Simulation summary

We ran r²SCAN+U on GeO4V (I4_1md) and found that its computed smallest valence-to-conduction band separation at the same k-point is 1.54 eV.
We ran r²SCANh on Al5Cd4Ga3S16 (R-3m) and found that its computed smallest valence-to-conduction band separation at the same k-point is 2.97 eV, its crystal density is 3.94 g/cm³ and its energy above the convex hull of competing phases is 64 meV/atom.
When Cl6O2S2 (C2/m) is calculated with r²SCAN, the computed smallest valence-to-conduction band separation at the same k-point is 3.24 eV.
We ran r²SCAN+D4 on H2LiO4P (P2/c) and found that its computed smallest valence-to-conduction band separation at the same k-point is 6.76 eV.
When BiLuO3 (R-3) is calculated with HSE06, the computed smallest valence-to-conduction band separation at the same k-point is 4.24 eV.
When Ca2NbO6Rh (P2_1/m) is calculated with HSE06, the computed smallest valence-to-conduction band separation at the same k-point is 2.04 eV.
When H6Na2Pd (P4_2/mnm) is calculated with HSE06, the computed smallest valence-to-conduction band separation at the same k-point is 4.66 eV.
When K3La3Te2S4 (R-3m) is calculated with r²SCAN, the computed smallest valence-to-conduction band separation at the same k-point is 2.06 eV.
We ran HSE06 on CsF7Lu2 (Cmmm) and found that its computed smallest valence-to-conduction band separation at the same k-point is 8.78 eV.
When CuNa2Se4Ta (P-42m) is calculated with HSE06, the computed smallest valence-to-conduction band separation at the same k-point is 3.03 eV, the crystal density is 3.40 g/cm³ and the energy above the convex hull of competing phases is -1 meV/atom.
We ran r²SCAN+U on Ac2Ni2O5 (P4/mmm) and found that its computed smallest valence-to-conduction band separation at the same k-point is 1.75 eV.
We ran r²SCAN+rVV10 on Al2HgTe4 (P2_1/m) and found that its computed smallest valence-to-conduction band separation at the same k-point is 1.68 eV.
When O6Ru2Y (P-31m) is calculated with r²SCAN, the computed smallest valence-to-conduction band separation at the same k-point is 0.20 eV.
When CdNaO2Rb (Pnma) is calculated with HSE06, the computed smallest valence-to-conduction band separation at the same k-point is 2.65 eV and the crystal density is 4.88 g/cm³.
We ran r²SCAN+U on Ba2Co2O5 (C2/c) and found that its computed smallest valence-to-conduction band separation at the same k-point is 1.85 eV.
When FeNa4O5 (P4/n) is calculated with r²SCAN+U, the computed smallest valence-to-conduction band separation at the same k-point is 0.68 eV.
When CaF7RbZr (Cmcm) is calculated with HSE06, the computed smallest valence-to-conduction band separation at the same k-point is 8.45 eV.
We ran HSE06+D3 on AuKSe (Cmcm) and found that its computed smallest valence-to-conduction band separation at the same k-point is 3.10 eV, its crystal density is 6.38 g/cm³ and its energy above the convex hull of competing phases is -30 meV/atom.
When BaSm2O4 (Cmcm) is calculated with HSE06 (remark: 4f levels left out), the computed smallest valence-to-conduction band separation at the same k-point is 4.21 eV.
We ran HSE06 on F7Ti2Tl (Cmmm) and found that its computed smallest valence-to-conduction band separation at the same k-point is 3.16 eV.
We ran HSEsol on Cs2PtSb2 (Cmcm) and found that its computed smallest valence-to-conduction band separation at the same k-point is 1.43 eV, its crystal density is 6.14 g/cm³ and its energy above the convex hull of competing phases is -45 meV/atom.
We ran HSE06 on scheelite-type NaO8W2Yb (I-4) and found that its computed smallest valence-to-conduction band separation at the same k-point is 4.27 eV.
When tetragonal spinel MgMn2O4 is calculated with r²SCAN, the computed smallest valence-to-conduction band separation at the same k-point is 1.49 eV.
When ordered KBr0.5Cl0.5 (R3m) is calculated with HSEsol, the computed smallest valence-to-conduction band separation at the same k-point is 5.47 eV, the crystal density is 2.45 g/cm³ and the energy above the convex hull of competing phases is 19 meV/atom.